Simulation summary

[r2SCAN+rVV10] La₃SiSb in Pnma, orthorhombic: shear modulus μ = 27 GPa, E-modulus = 70 GPa
[r2SCAN+rVV10] La₃O₃Se in R3̄, rhombohedral: total magnetic moment per atom = 0.00 Bohr magnetons per atom
[r2SCAN] Ti₃CO₂ in Fddd, orthorhombic: shear modulus μ = 133 GPa, E-modulus = 334 GPa
[AMSET without the carriers' screening of phonons (r2SCAN's bands fitted to HSE06's, with spin-orbit coupling)] Rb₂Sn₂S₃ in I2₁3, cubic: ratio of POP to total scattering rate for holes in the pristine crystal at T = 600 K = 98 %, thermoelectric power factor (PF) anisotropy ratio, best/worst axis, with hole doping optimized for the best axis (AMSET, T = 600 K) = 1.0, AMSET best-axis power factor S²σ at optimal hole doping at 600 K = 2.6 μW/(cm K²), hole conductivity σp from AMSET (10¹⁹ holes/cm³, 600 K) = 25 S/cm, μh (p = 10¹⁹ cm⁻³, 600 K, AMSET) = 16 cm² V⁻¹ s⁻¹
[r2SCAN] LuMn₆Sn₆ (101̄1) surface in P6/mmm, hexagonal: electron work function = 4.36 eV
[derived from AMSET without the carriers' screening of phonons (r2SCAN's bands fitted to HSE06's, with spin-orbit coupling), and from the phonons' Boltzmann equation (r2SCAN)] BaHfN₂ in P4/nmm, tetragonal: ZT_max (n-type, T = 600 K, κph scaled from 300 K) = 0.098
[r2SCAN+rVV10] RbSr₂BiO₅ (0 1 1) surface in Immm, orthorhombic: VBM depth below vacuum = 3.96 eV
[r2SCAN] MnFe2Ge2 in Pmma, (102) surface: electron work function = 4.21 eV
[Boltzmann equation in PBEsol] Sm₂SiO₄Se in Pbcm, orthorhombic, temperature: 300: directionally averaged lattice thermal conductivity κl at 300 K from the phonon BTE with PBEsol force constants = 2.54 W/m·K, phonon thermal conductivity κph in the direction where it is lowest, from the Boltzmann equation with the PBEsol functional at 300 K = 2.05 W/m·K, ratio of highest to lowest directional lattice thermal conductivity at 300 K from the Boltzmann transport equation with PBEsol = 1.60, mean relative phonon linewidth at 300 K (BTE, PBEsol) = 1.76 %, relative contribution of phonon coherences to the lattice thermal conductivity at 300 K (BTE, PBEsol) = 10.21 %
[rev-vdW-DF2] laitakarite (Bi₄Se₃): ρ_calc = 8.29 g/cm^3, energy above the lowest-energy combination of other phases = 1 meV atom⁻¹, electronic DOS g(EF) = 0.08 per eV per atom
[r2SCAN] LiMg₂Ag₂ (1 5 1) surface in Cmcm, orthorhombic: electron work function = 3.84 eV
[HSE06] SrMgCoN2 in C2/m: calculated band gap = 1.90 eV